When the second transition state in the aqueous cleavage of the Si-O bond of Si(OH)3-OZr(OH)3 (a cluster model of a silicate of Zr) by HF (3 further explicit waters, etchant at 1 mol/L, associative path; at this point: Si-O breaks) is calculated with ωB97M-V/SMD//B3LYP-D4, the Si-O Wiberg bond order (bond to the leaving group) is 0.24, the intrinsic atomic orbital charge on the central Si is 1.94 e and the intrinsic atomic orbital charge on the leaving O is -0.82 e.
We ran ωB97M-V/SMD//B3LYP-D4 on the first transition state in the aqueous cleavage of the Si-O bond of Si(OH)3-OHf(OH)3 (a cluster model of a silicate of Hf) by HF with H3O⁺ (3 further explicit waters, etchant at 1 mol/L, its parts already together, associative path; at this point: Si-F forms and H transfer) (remark: a structure keeps a stray imaginary mode) and found that its Si-O Wiberg bond order (bond to the leaving group) is 0.73, its intrinsic atomic orbital charge on the central Si is 1.90 e, its intrinsic atomic orbital charge on the leaving O is -0.90 e and its Si-F Wiberg bond order (forming bond) is 0.25.
We ran ωB97M-V/SMD//B3LYP-D4 on the fourth transition state in the aqueous cleavage of the Si-O bond of Si(NH2)2(OH)-OSiH3 (a cluster model of silicon oxynitride) by water (helped by H3PO4) (3 further explicit waters, etchant at 1 mol/L, associative path; at this point: H transfer) and found that its Si-O Wiberg bond order (bond to the leaving group) is 0.55, its intrinsic atomic orbital charge on the central Si is 1.79 e and its intrinsic atomic orbital charge on the leaving O is -1.01 e.
We ran ωB97M-V/SMD//B3LYP-D4 on the second intermediate in the aqueous cleavage of the Si-O bond of Si(OH)2-O in the ring Si(OH)2O(SiH2O)2 (a cluster model of strained SiO2) by water (3 further explicit waters, in pure water, associative path; at this point: adduct) and found that its Si-O Wiberg bond order (bond to the leaving group) is 0.66, its intrinsic atomic orbital charge on the central Si is 1.86 e and its intrinsic atomic orbital charge on the leaving O is -1.02 e.
When the first intermediate in the aqueous cleavage of the Si-O bond of Si(OH)3-OSiH3 (a cluster model of SiO2) by water (helped by H2PO4⁻) (3 further explicit waters, etchant at 1 mol/L, associative path; at this point: adduct) is calculated with ωB97M-V/SMD//B3LYP-D4, the Si-O Wiberg bond order (bond to the leaving group) is 0.59, the intrinsic atomic orbital charge on the central Si is 1.87 e and the intrinsic atomic orbital charge on the leaving O is -1.04 e.
When the second activated complex formed as NH$_3$ splits the silicon–oxygen bond of Si(OSiH$_3$)$_2$(OH)-OSiH$_3$ (a cluster mimicking SiO$_2$) in aqueous solution (3 further explicit waters, etchant at 1 mol/L, associative path; at this point: Si-O forms) is calculated with ωB97M-V/SMD//B3LYP-D4, the Si-O Wiberg bond order (bond to the leaving group) is 0.61, the intrinsic atomic orbital charge on the central Si is 1.82 e, the intrinsic atomic orbital charge on the leaving O is -1.02 e and the Si-O Wiberg bond order (forming bond) is 0.15.
When the first intermediate in the aqueous cleavage of the Si-O bond of Si(OSiH3)(OH)2-OSiH3 (a cluster model of SiO2) by water (helped by H2PO4⁻) (3 further explicit waters, etchant at 1 mol/L, associative path; at this point: adduct) is calculated with ωB97M-V/SMD//B3LYP-D4, the Si-O Wiberg bond order (bond to the leaving group) is 0.68, the intrinsic atomic orbital charge on the central Si is 1.86 e and the intrinsic atomic orbital charge on the leaving O is -1.02 e.
When the first transition state for hydrolysis of the Si-O bond of the SiO$_2$ cluster model Si(OH)$_3$-OSi(OH)$_3$ in aqueous solution (4 further explicit waters, in pure water, associative path; at this point: Si-O forms and 2 H transfers) is calculated with ωB97M-V/SMD//B3LYP-D4, the Si-O Wiberg bond order (bond to the leaving group) is 0.56, the intrinsic atomic orbital charge on the central Si is 1.87 e, the intrinsic atomic orbital charge on the leaving O is -1.04 e and the Si-O Wiberg bond order (forming bond) is 0.51.
We ran ωB97M-V/SMD//B3LYP-D4 on the first transition state in the aqueous cleavage of the Si-O bond of SiF3-OGe(OH)3 (a cluster model of SiGe's oxide) by acid hydrolysis with H3O⁺ (3 further explicit waters, etchant at 1 mol/L, associative path; at this point: Si-O forms) and found that its Si-O Wiberg bond order (bond to the leaving group) is 0.76, its intrinsic atomic orbital charge on the central Si is 2.07 e, its intrinsic atomic orbital charge on the leaving O is -0.98 e and its Si-O Wiberg bond order (forming bond) is 0.23.
We ran ωB97M-V/SMD//B3LYP-D4 on the second transition state in the aqueous cleavage of the Si-O bond of SiF2-O in the ring SiF2O(SiH2O) (a cluster model of strained SiO2) by water (3 further explicit waters, in pure water, associative path; at this point: H transfer) and found that its Si-O Wiberg bond order (bond to the leaving group) is 0.51, its intrinsic atomic orbital charge on the central Si is 1.97 e and its intrinsic atomic orbital charge on the leaving O is -1.04 e.
We ran ωB97M-V/SMD//B3LYP-D4 on the third transition state in the aqueous cleavage of the Si-O bond of Si(OH)2F-OSi(OH)3 (a cluster model of SiO2) by NH2OH (by its O) (3 further explicit waters, etchant at 1 mol/L, associative path; at this point: Si-O breaks) and found that its Si-O Wiberg bond order (bond to the leaving group) is 0.22, its intrinsic atomic orbital charge on the central Si is 1.95 e and its intrinsic atomic orbital charge on the leaving O is -0.88 e.
We ran ωB97M-V/SMD//B3LYP-D4 on the intermediate in the aqueous cleavage of the Si-O bond of Si(OSi(OH)3)F2-OSi(OH)3 (a cluster model of SiO2) by OH⁻ (3 further explicit waters, etchant at 1 mol/L, associative path; at this point: adduct) and found that its Si-O Wiberg bond order (bond to the leaving group) is 0.66, its intrinsic atomic orbital charge on the central Si is 1.95 e and its intrinsic atomic orbital charge on the leaving O is -1.02 e.
When aqueous SiF2-O in the ring SiF2O(SiH2O)3 (prior to attack on the bond marked by the dash) is calculated with ωB97M-V/SMD//B3LYP-D4, the Si-O Wiberg bond order (bond to the leaving group) is 0.77, the intrinsic atomic orbital charge on the central Si is 2.09 e, the intrinsic atomic orbital charge on the leaving O is -1.02 e, the HOMO energy is -10.868 eV and the LUMO energy (may be a diffuse state) is 0.735 eV.
When the first intermediate in the aqueous cleavage of the Si-O bond of SiF3-OSi(OH)3 (a cluster model of SiO2) by HF with acetic acid (3 further explicit waters, etchant at 1 mol/L, its parts already together, associative path; at this point: adduct) is calculated with ωB97M-V/SMD//B3LYP-D4, the Si-O Wiberg bond order (bond to the leaving group) is 0.69, the intrinsic atomic orbital charge on the central Si is 2.06 e and the intrinsic atomic orbital charge on the leaving O is -1.03 e.
When the first transition state in the aqueous cleavage of the Si-O bond of Si(OH)2-O in the ring Si(OH)2O(SiH2O)2 (a cluster model of strained SiO2) by HF with H3O⁺ (3 further explicit waters, etchant at 1 mol/L, its parts already together, associative path; at this point: Si-F forms and H transfer) is calculated with ωB97M-V/SMD//B3LYP-D4, the Si-O Wiberg bond order (bond to the leaving group) is 0.68, the intrinsic atomic orbital charge on the central Si is 1.91 e, the intrinsic atomic orbital charge on the leaving O is -1.01 e and the Si-F Wiberg bond order (forming bond) is 0.25.
We ran ωB97M-V/SMD//B3LYP-D4 on the fourth transition state in the aqueous cleavage of the Si-O bond of SiF3-OSi(CH3)3 (a cluster model of a silylated oxide or low-k film) by water (3 further explicit waters, in pure water, associative path; at this point: Si-O breaks) and found that its Si-O Wiberg bond order (bond to the leaving group) is 0.24, its intrinsic atomic orbital charge on the central Si is 2.05 e and its intrinsic atomic orbital charge on the leaving O is -0.83 e.